{"formula": "Al2O3 glass", "case": "reaction Al-O + NH3 → Al-NH2 + H-O of one molecule with one Al-O bond, attack at the Al of one AlO4 unit, 1.77 Å bond taken as typical, leaving O shared by 3 Al at 115° and 118° to this bond", "xc": "r2SCAN+rVV10", "remark": "barely checked against measurements; a learned potential made the glass; other bonds change too; probably about 0.2 eV too low, to judge by coupled cluster on molecules; the search is unsure in glasses with a metal; the attacked bond doesn't fully break; a higher saddle may lie on the way", "transition state energy E_TS (referenced to the free gas and pristine glass) [eV]": 2.41}
{"formula": "amorphous Si3N4 surface with 4.3 NH2 nm⁻² and 4.3 NH nm⁻²", "case": "reaction Ru(C6H6)(chd) → Ru(C6H6)* + chd (Ru(C6H6)(chd) = (benzene)(1,3-cyclohexadiene)ruthenium) at a full inhibitor layer of acetylacetone (enol) (bound by Hacac + NH2* → C5H7O2* + NH3; 3.4 per nm²), surface cell area 1.16 nm²", "xc": "rev-vdW-DF2//r2SCAN+rVV10", "remark": "not checked against measurements; a structure isn't fully relaxed; from a constrained structure, not a true saddle; its edge-sharing tetrahedra may be unusually reactive; one patch of a glass that a learned potential made; other bonds change too; the slab has a lower form", "transition-state level, with the zero of energy at the separated reactants [eV]": 6.81, "activation energy from the adsorbed state [eV]": 7.35, "change in transition-state energy due to the inhibitor (inhibited − uninhibited, most favorable site on each) [eV]": 5.00}